NpO12Rb2U3 (space group #12) / r²SCAN+U / nearest neighbours (Np–O): 1.94 Å / nearest neighbours (U–O): 1.98 Å / nearest neighbours (Rb–O): 3.08 Å
Fe2P2Zr (space group #139) / r2SCAN / nearest neighbours (Fe–P): 2.17 Å / nearest neighbours (Zr–P): 2.87 Å
AlBa2EuO5 (space group #4) / r2SCAN / nearest neighbours (Al–O): 1.76 Å / nearest neighbours (Eu–O): 2.22 Å / nearest neighbours (Ba–O): 2.62 Å
CoFe3P4 (space group #6) / r2SCAN / nearest neighbours (Fe–P): 2.20 Å / nearest neighbours (Co–P): 2.21 Å